{"formula": "clean La2O3(0001) (hexagonal polymorph)", "case": "etch step *La + *OH + HF(g) → *La-F + H2O(g) (HF turning OH into H2O; once the site has reacted with 1 HF), in-plane cell area of 1.20 nm²", "xc": "RPBE//r2SCAN+rVV10", "remark": "not checked against measurements", "reaction energy from separated reactants to separated products [eV]": -0.75}
{"formula": "the gas-phase oxidative addition Rh(CH2CHCH2)(CO)2 + SiHCl3 → RhH(CH2CHCH2)(SiCl3)(CO)2", "xc": "ωB97X-D3(BJ)", "ΔS‡(298 K, 1 bar) relative to separated reactants on the singlet surface [J/(mol K)]": -178.8, "ZPVE term in the enthalpy barrier for the singlet channel with respect to infinitely separated reactants [kJ mol⁻¹]": 1.9}